Calculated properties

The Be$_{Al}$–S$_{N}$ complex in w-aluminum nitride (charge +1, spin 1/2, about Cs symmetry, nucleus: S with 1 Be at 2.04 Å and 3 Al at 2.21 to 2.30 Å, part of the defect, 3.11 Å from the atom with the most spin) was studied in r²SCAN on HSE06 geometries (remark: the isotropic part lacks core polarization), where its isotropic ³³S hyperfine coupling a equals 8.91 MHz and its axial ³³S hyperfine coupling b (A∥ = a + 2b) equals 4.41 MHz.
Within DD-PBE0 on HSE06 geometries, the La$_{Hf}$–S$_{O}$ complex in m-hafnia (charge 0, spin 1/2, on the O site with 3 Hf at a mean 2.08 Å, about C1 symmetry, nucleus: S with 2 O at 2.32 to 2.55 Å, 3 Hf at 2.45 to 2.74 Å and 1 La at 2.94 Å, part of the defect and with the most spin) (remark: this charge is never the stable one; the isotropic part lacks core polarization) is found to have an isotropic ³³S hyperfine coupling a of 32.2 MHz and an axial ³³S hyperfine coupling b (A∥ = a + 2b) of 57.9 MHz.
Within DFT-HSE06, S on P's site next to a vacancy of Ga in zinc-blende GaP in F-43m (charge 0, spin 1, about C3v symmetry, nucleus: S with 3 Ga at 2.35 Å, part of the defect, 3.81 Å from the atom with the most spin) (remark: the isotropic part lacks core polarization) is found to have an isotropic ³³S hyperfine coupling a of -1.89 MHz and an axial ³³S hyperfine coupling b (A∥ = a + 2b) of -0.04 MHz.